When tetragonal AlKTe2 [P4_2/m] ((001) plane strained biaxially by +3%, remaining dimensions unchanged) is calculated with DFT-r2SCAN, the electron effective mass is 0.76 electron masses.

When rhombohedral AuPSeTe [R3m] is calculated with DFT-HSE06 (remark: doubtful: the gap is so narrow that the bands may be inverted), the electron effective mass is 0.06 electron masses.

We ran SOGGA11 on AgAlO2 [P63/mmc] (+6.75% shear strain between [0001] and [11-20]) and found that its electron effective mass is 0.51 electron masses.

We ran SCAN on monoclinic CsF4P [C2] and found that its electron effective mass is 1.33 electron masses.

When monoclinic MnO3Te [P2_1/c] is calculated with DFT-r2SCAN (remark: not the ground state; doubtful), the electron effective mass is 1.13 electron masses.

When orthorhombic C4H12Si [Pnma] (under an applied pressure of 6 GPa) is calculated with non-SCC DFTB+LJ (tight binding), the electron effective mass is 5.32 electron masses.

We ran TASK on Rb2SI4 [I4/mmm] and found that its electron effective mass is 0.80 electron masses.

When orthorhombic ordered Cs0.75Na0.25Se [Immm] is calculated with MS2, the electron effective mass is 0.40 electron masses.

When triclinic AuBaF5 [P-1] is calculated with DFT-HSE06 (remark: doubtful), the electron effective mass is 2.00 electron masses.

We ran PBEsol+D3(BJ)-ATM on cubic Kr [Im-3m] and found that its electron effective mass is 0.48 electron masses. As measured, Kr (solid, Fm-3m) has an electron mass of 0.5 m_e (from Wannier series of methyl iodide impurity, impurity absorption spectra).

We ran DFT-r2SCAN on Cd4Te3Se [P-43m] (-1.6% biaxial strain in the (001) plane) and found that its electron effective mass is 0.09 electron masses.

When AlVO4 [I41/amd] is calculated with MS2, the electron effective mass is 2.90 electron masses.

We ran rev-vdW-DF2 on orthorhombic Br2Sn [Pnma] (ε = +3% along [001], all other strain components zero) and found that its electron effective mass is 0.55 electron masses.

We ran DFT (LDA) on monoclinic AsS [C2/c] (under an applied pressure of 3 GPa) (remark: doubtful) and found that its electron effective mass is 0.68 electron masses.

We ran DFT-PBEsol on monoclinic Al2Mg3O8Si [Cm] (+0.5% (010) biaxial strain) and found that its electron effective mass is 0.35 electron masses.

When monoclinic Lu2O6PtZn [C2/m] (cell parameters taken from La2ZnPtO6) is calculated with DFT-r2SCAN, the electron effective mass is 2.12 electron masses.

We ran rVV10 on monoclinic C2H8CdN2O4Te2 [P2_1/c] (under an applied pressure of 8 GPa) (remark: doubtful: the cell isn't fully relaxed) and found that its electron effective mass is 1.06 electron masses.

We ran TM on monoclinic C6H18BGaO [P2_1/c] (under an applied pressure of 2 GPa) and found that its electron effective mass is 0.98 electron masses.

We ran HSE06+D3 on monoclinic Br5C7N [Pc] (remark: doubtful) and found that its electron effective mass is 3.74 electron masses.

We ran SCAN on monoclinic Li2Na2O2S2Zr [C2/m] and found that its electron effective mass is 1.68 electron masses.

When orthorhombic C6H3I3 [P2_12_12_1] (under an applied pressure of 4.5 GPa) is calculated with r²SCAN+D3(BJ) (remark: doubtful: two programs disagree under rVV10), the electron effective mass is 1.12 electron masses.

We ran rev-vdW-DF2 on orthorhombic O6Si2Sn [C222] (+1.2% (001) biaxial strain) and found that its electron effective mass is 0.59 electron masses.

We ran TM on Cs3NbSe2Te2 [Fmm2] and found that its electron effective mass is 0.95 electron masses.

We ran rVV10 on rhombohedral PbTe2Zn [R3m] ((0001) plane strained biaxially by +2%, remaining dimensions unchanged) and found that its electron effective mass is 0.34 electron masses.

When orthorhombic Cs2PdTe2 [Immm] is calculated with DFT-PBEsol, the electron effective mass is 0.61 electron masses.

When monoclinic BiS2 [C2/m] (ε = +1.6% along [001], all other strain components zero) is calculated with r²SCAN+D3(BJ), the electron effective mass is 0.46 electron masses.

When C7H8S [P21] is calculated with SCC-DFTB+LJ (tight binding) (remark: doubtful), the electron effective mass is 8.38 electron masses.

We ran DFT-PBEsol on monoclinic Br4PbTl2 [C2/m] and found that its electron effective mass is 0.26 electron masses.

When hexagonal InO4P [P6_222] is calculated with TASK, the electron effective mass is 0.55 electron masses.

We ran DFT-PBEsol on tetragonal Cd4SSe2Te [I-42m] and found that its electron effective mass is 0.07 electron masses.

When monoclinic Ge2N3P [P2_1] is calculated with M11-L, the electron effective mass is 0.65 electron masses.

When monoclinic BK3Sb2 [C2/c] (cell parameters taken from K3BAs2) is calculated with DFT-r2SCAN, the electron effective mass is 0.82 electron masses.